Computed values

PBEsol predicts that Na2F in P-3m1 has a volume of 19.5 Å³/atom.
optB86b-vdW gives SnGeSe2 in R-3m (ε_[11-20] = +3.6%, uniaxial) a volume of 25.1 Å³/atom.
PBEsol predicts that MgCdTe2 in P3m1 (-1.5% biaxial strain in the (0001) plane) has a volume of 33.2 Å³/atom.
r2SCAN gives Pt4TiZr3Si4 in Pm (biaxial ε∥ = +1%, (001) plane) a volume of 16.2 Å³/atom.